At the PBE+U level, tetragonal lithium europium antimonide (LiEu4Sb2) (I-42d, tetragonal) shows an E_form of -0.66 eV per atom.
According to PBEsol+D3(BJ), orthorhombic PbBaPBr (Pmm2, orthorhombic) has an E_form of -0.74 eV per atom.
At the DFT-PBE level, tetragonal tantalum zirconium nitride (TaZrN) (P4/nmm, tetragonal) shows an E_form of -0.73 eV per atom.
At the PBE+D3(BJ) level, trigonal ordered SnS0.5Se1.5 (P3m1, trigonal) shows an E_form of -0.18 eV per atom.
According to DFT-PBEsol, monoclinic W3NbCN3 (Cm, monoclinic) has an E_form of -0.18 eV per atom.
At the MACE-MPA-0 (machine-learned potential) level, hexagonal intermetallic LiAgSn (P6_3/mmc, hexagonal) shows an E_form of -0.24 eV per atom.
According to r²SCAN+rVV10, rhombohedral lead tin telluride (PbSnTe3) (R3m, rhombohedral) has an E_form of -0.25 eV per atom.
At the DFT-PBEsol level, tetragonal ordered Al0.25Sc0.5In0.25N (P4/mmm, tetragonal) shows an E_form of -1.18 eV per atom.